First-principles data

Al(N(CH3)3) adsorbed on Al-terminated γ-TiAl(110) by r2SCAN+rVV10//rev-vdW-DF2 (remark: the same calculation in rev-vdW-DF2 missed its lab check; the slab's lower magnetic state isn't used) -> formation energy taking Al(s), CH4(g), NH3(g) and H2(g) as the reference states 1.73 eV
a-InGaZnO (In:Ga:Zn = 3:2:1) with one O atom replaced by N, O position, pre-defect bond distances (Å): 1.89 (Ga), 1.94 (Zn), 2.18 (In), 2.49 (In), EC − EF = 0, ref. ½N2 and ½O2 by HISS (remark: a learned potential made the glass; not checked against measurements, and a related check on crystals missed; one site in one model) -> formation energy of the defect in the +1 charge state 6.47 eV, formation energy of the defect in the -1 charge state 3.62 eV
atomic Al adsorbed on Al/Ni-terminated NiAl(110) precovered with 6.4 O per nm², surface cell area 0.94 nm² by r2SCAN+rVV10//rev-vdW-DF2 (remark: the same calculation in rev-vdW-DF2 missed its lab check on clean surfaces; the search may have missed a lower arrangement of the layer) -> E_form relative to bulk Al -0.37 eV, shift in adsorption energy vs. the clean surface (positive if weaker) -0.65 eV
interstitial O in amorphous In-Ga-O with an In/Ga atomic ratio of 1/2, at a site where it rests at charge 0 as a peroxide ion, with O bonded to Ga at 1.90 Å, Ga at 1.97 Å, and O bonded to In at 2.15 Å, In at 2.26 Å, Fermi level at the conduction band minimum, against ½O2 by HSE (remark: a learned potential made the glass; not checked against measurements, and a related check on crystals missed; a single hole may be bound too weakly; one site in one model) -> formation energy of the defect in the -1 charge state 0.25 eV
O-precovered Mo(110) (8.0 O per nm²) with adsorbed Mo(CO), surface cell area 1.12 nm² by rev-vdW-DF2 (remark: this method missed its lab check on clean surfaces; the layer rearranges into a higher form than its reference, and a lower one may exist) -> formation energy taking Mo(s), CH4(g), H2O(g) and H2(g) as the reference states 2.46 eV, shift in adsorption energy vs. the clean surface (positive if weaker) 0.77 eV
Zr(MeCp) adsorbed on Si-terminated ZrSi2(021) (axes c < a < b) by RPBE//rev-vdW-DF2 (remark: the same calculation in rev-vdW-DF2 missed its lab check) -> ΔEf (vs. Zr(s), CH4(g), H2(g)) 4.67 eV
SiOH on Si-terminated tetragonal MoSi2(112) by RPBE//rev-vdW-DF2 (remark: the same calculation in rev-vdW-DF2 missed its lab check; the surface itself rearranges) -> reaction energy to form it from the gases H2O, SiH4 and H2 -0.48 eV
a-InGaZnO (In:Ga:Zn = 2:1:2) with one O atom replaced by Cl, site-averaged, EF at the CBM, relative to ½Cl2 and ½O2 by HSE (remark: a learned potential made the glass; not checked against measurements; some of its traps are shallow in r2SCAN, and may ionise in a larger cell) -> formation energy of the defect in the -1 charge state 3.57 eV
TaCp(CO)2 adsorbed on Al-terminated Al3Ta(110) by rev-vdW-DF2 (remark: this method missed its lab check; some starts fell apart, so it may be short-lived) -> formation energy taking Ta(s), CH4(g), H2O(g) and H2(g) as the reference states 7.29 eV
a-InGaZnO (In:Ga:Zn = 4:2:3) with one O atom replaced by Cl, on a threefold O site with In neighbors at 2.07, 2.10 and 2.17 Å in the pristine host, Fermi energy at the conduction band edge, with respect to ½Cl2 and ½O2 by HSE (remark: a learned potential made the glass; not checked against measurements; one site in one model) -> formation energy of the defect in the +1 charge state 1.12 eV
Al(C2H5)Cl adsorbed on Al-terminated Al3Ti(110) by RPBE//rev-vdW-DF2 (remark: the same calculation in rev-vdW-DF2 missed its lab check) -> formation energy taking Al(s), CH4(g), HCl(g) and H2(g) as the reference states -0.12 eV
one added water molecule (whole or as two hydroxyls) in amorphous InGaZnO4 (cooled at 270 K/ps), at a site beside a void where it rests at charge 0 as two hydroxyls, with O bonded to Zn at 2.12 Å, In at 2.20 Å, In at 2.26 Å, and O bonded to Zn at 1.92 Å, In at 2.10 Å, Fermi level at the conduction band minimum, against water vapour by HSE06 (relaxed in HSE06) (remark: a learned potential made the glass; not checked against measurements, and a related check on crystals missed; without dispersion; one site in one model; the glass itself moved as HSE06 relaxed it) -> formation energy of the defect in the 0 charge state -1.44 eV
a-InGaZnO (In:Ga:Zn = 4:1:1) with one O atom replaced by N, on a threefold O site with In neighbors at 2.04, 2.09 and 2.12 Å in the pristine host, Fermi energy at the conduction band edge, with respect to ½N2 and ½O2 by HISS (remark: a learned potential made the glass; not checked against measurements, and a related check on crystals missed; a single hole may be bound too weakly; one site in one model) -> formation energy of the defect in the 0 charge state 4.64 eV
C-precovered Ir(111) (3.9 C per nm²) with adsorbed CN, surface cell area 1.03 nm² by r2SCAN+rVV10//rev-vdW-DF2 (remark: the same calculation in rev-vdW-DF2 missed its lab check on clean surfaces; the search may have missed a lower arrangement of the layer) -> reaction energy to form it from the gases CH4, NH3 and H2 2.95 eV, shift in adsorption energy vs. the clean surface (positive if weaker) 0.42 eV
interstitial H near the a-Al2O3/a-SiO2 interface, on the a-SiO2 side, 1.5 Å from interface 2, bonds: 1 O at charge +1, 1 Al at charge -1, Fermi level at the valence band maximum of a-Al2O3, chemical potential from H2 molecules by HSE (remark: one site in one model; its depth differs with its charge; not checked against measurements) -> formation energy, charge state -1 4.21 eV
TaBr adsorbate on TaSi2(10-12), Si-terminated by RPBE//rev-vdW-DF2 (remark: the same calculation in rev-vdW-DF2 missed its lab check) -> ΔEf (vs. Ta(s), HBr(g), H2(g)) -1.67 eV
interstitial H near the interface of Si3N4 on the polar faces of GaN, 1.8 Å into the amorphous Si3N4 from interface 2, the N face, (000-1), of GaN against Si3N4, bonded to 1 N at charge +1, bonded to 1 Si at charge -1, Fermi level at the VBM of GaN, against H2 molecules by HISS (remark: one site in one model; not checked against measurements) -> formation energy, charge state +1 -4.20 eV
interstitial O in amorphous In-Ga-Zn oxide (In:Ga:Zn = 1:4:1), at a site where it rests at charge 0 as a peroxide ion, with O bonded to In at 2.19 Å, In at 2.19 Å, and O bonded to Ga at 1.87 Å, In at 2.27 Å, Fermi level at the conduction band minimum, against ½O2 by DD-PBE0 (remark: a learned potential made the glass; not checked against measurements, and a related check on crystals missed; a single hole may be bound too weakly; one site in one model; includes a lasting rearrangement of the glass; a lower form of another sort isn't counted) -> formation energy of the defect in the -1 charge state -1.06 eV
interstitial oxygen near the interface of SiO2 on Si3N4, 3.2 Å into the amorphous Si3N4 from interface 1, bonded to 2 Si at charge 0, bonded to 2 Si at charge -2, Fermi level at the VBM of amorphous Si3N4, against O2 molecules by HSE (remark: one site in one model; probably a metastable form; not checked against measurements) -> formation energy, charge state -1 0.97 eV
O vacancy near the interface of orthorhombic Hf0.5Zr0.5O2(100) on amorphous SiO2, 5.7 Å into the orthorhombic Hf0.5Zr0.5O2 from interface 2, at a site bonded to 2 Hf + 1 Zr, Fermi level at the VBM of orthorhombic Hf0.5Zr0.5O2, against O2 molecules by HISS (remark: one site in one model; a nearby site is lower; a lower state of another sort isn't counted; not checked against measurements) -> formation energy, charge state +1 2.17 eV
Rh(PF3) on PF3-precovered Rh(111) (3.0 PF3/nm²), surface cell area 1.01 nm² by optB88-vdW//rev-vdW-DF2 (remark: the same calculation in rev-vdW-DF2 missed its lab check on clean surfaces) -> formation energy taking Rh(s), HF(g), PH3(g) and H2(g) as the reference states -1.95 eV
an interstitial N2 molecule in amorphous In-Ga-Zn oxide (In:Ga:Zn = 10:1:1), at a site beside a void where it rests at charge 0 as an N2 molecule, with N bonded to no metal, and N bonded to Zn at 2.32 Å, Fermi level at the conduction band minimum, against N2 gas by HSE (remark: a learned potential made the glass; not checked against measurements; without dispersion; one site in one model) -> formation energy of the defect in the 0 charge state 2.01 eV
interstitial F in amorphous In-Zn-O with an In/Zn atomic ratio of 1/5, site where it relaxes to a fluoride ion in the -1 charge state, F coordinated to Zn (1.94 Å) and In (2.31 Å), Fermi level at the CBM, relative to ½F2 by DD-PBE0 (remark: a learned potential made the glass; not checked against measurements; one site in one model) -> formation energy of the defect in the -1 charge state -3.68 eV
Cu in Fm-3m, Cu vacancy, in a larger cell of 256 sites by r²SCAN (remark: this method missed its lab check on diffusion in compounds, but not in pure metals) -> formation energy E_f 1.17 eV
AlCl3I adspecies on the Al termination of CuAl2(001) (theta phase) by RPBE//rev-vdW-DF2 (remark: the same calculation in rev-vdW-DF2 missed its lab check; some starts fell apart, so it may be short-lived) -> formation energy taking Al(s), HCl(g), HI(g) and H2(g) as the reference states -5.09 eV
Ti(CH2)Cl3 adsorbed on the N/Ti-terminated TiN(100) surface by r2SCAN+rVV10//rev-vdW-DF2 (remark: the same calculation in rev-vdW-DF2 missed its lab check) -> formation energy taking Ti(s), CH4(g), HCl(g) and H2(g) as the reference states -6.30 eV
water interstitial (H2O or 2 OH) in amorphous In-Ga-Zn oxide of atomic ratio In:Ga:Zn = 1:2:1, at a site beside a void where it rests at charge 0 as two hydroxyls, with O bonded to Ga at 1.92 Å, Ga at 2.03 Å, and O bonded to Ga at 1.92 Å, Ga at 2.03 Å, Fermi level at the conduction band minimum, against water vapour by HSE06 (relaxed in HSE06) (remark: a learned potential made the glass; not checked against measurements, and a related check on crystals missed; without dispersion; one site in one model; includes a lasting rearrangement of the glass) -> formation energy of the defect in the 0 charge state -0.91 eV
CH3CH(CH)NCHCNC(CH2)CH2 adsorbed on Ni(111) by rev-vdW-DF2 (remark: this method missed its lab check) -> reaction energy to form it from the gases CH4, NH3 and H2 8.37 eV
Al(C2H5)2 adsorbed on the Al/Co-terminated CoAl(110) surface by rev-vdW-DF2 (remark: this method missed its lab check) -> ΔEf (vs. Al(s), CH4(g), H2(g)) 1.19 eV
chlorine substituting for oxygen in amorphous indium zinc oxide with In:Zn = 1:3, O site with initial bond lengths O–Zn 1.98, 2.03, 2.04 Å and O–In 2.06 Å, Fermi level at the CBM, chemical potentials from ½Cl2 and ½O2 by DD-PBE0 (remark: a learned potential made the glass; not checked against measurements; one site in one model) -> formation energy of the defect in the +1 charge state 1.94 eV
CH3NH adsorbed on the Al/Sc-terminated Al3Sc(111) surface by optB88-vdW//rev-vdW-DF2 (remark: the same calculation in rev-vdW-DF2 missed its lab check) -> reaction energy to form it from the gases CH4, NH3 and H2 -0.09 eV
MoO2NBr adsorbed on Mo/N-terminated β-Mo2N(001) by RPBE//rev-vdW-DF2 (remark: the same calculation in rev-vdW-DF2 missed its lab check) -> E_form (ref. Mo(s), HBr(g), NH3(g), H2O(g), H2(g)) -2.44 eV